DFT results

Formula	Symmetry	Case	Theory	Remark	Result
rhombohedral LaAlO3	-	Ti_Al center	r²SCAN with HSE06 band edges	less sure for a partly filled d or f shell; r2SCAN misplaces the host's 4f levels; the host's gap may be too narrow; this method missed its lab check	(+/0) CTL above the VBM 4.32 eV; (+/0) CTL below the CBM 1.00 eV
extra Cl atom on the S side of free-standing Janus monolayer WSSe in the 2H phase	-	-	HSE	such values missed their lab check	(+/0) CTL above the VBM 0.37 eV; (+/0) CTL below the CBM 1.87 eV; ε(+1/0) − E_vac -5.44 eV; (0/−) CTL above the VBM 1.40 eV; (0/−) CTL below the CBM 0.84 eV; ε(0/-1) − E_vac -4.41 eV
Ge4Se3S	P-1, No. 2	Ga_Ge center, ordered alloy, Wyckoff position 2i with 1 S and 2 Se neighbors at an average distance of 2.53 Å	r²SCAN+rVV10 with HSE06 band edges	a charge may not be stable; this method missed its lab check	(+/0) CTL above the VBM 0.29 eV; (+/0) CTL below the CBM 1.16 eV; (0/−) CTL above the VBM 0.48 eV; (0/−) CTL below the CBM 0.98 eV
Zn4SeS3	P-43m, No. 215	Na_Zn center, atomically ordered alloy	DD-RSH-CAM	a charge may not be stable; a lower state may be missing; this method missed its lab check	(3+/+) CTL above the VBM 0.22 eV; (3+/+) CTL below the CBM 3.49 eV